Simulation summary

Task: estimate the PBEsol result for Ta3Ge4Si2 (001) (C222) (13.4 Å slab).
Answer: work function 4.4 eV

Q: What does vdW-DF give for D1a WNi4 (110) (4.0 Å slab)?
A: The work function is 4.0 eV.

Q: What does RPBE give for the (010) surface of Ta3CN2 (Amm2) (13.8 Å film)?
A: The work function is 4.1 eV.

Q: What does PW91 give for CaLi2 (100) (I4/mmm) (5.7 Å slab)?
A: The work function is 2.8 eV.